r2SCAN meta-GGA run on MnAl₂Se₃S in P1, triclinic finished: valence-band separation Ev1 − Ev2 within the VBM spin channel = 0.14 eV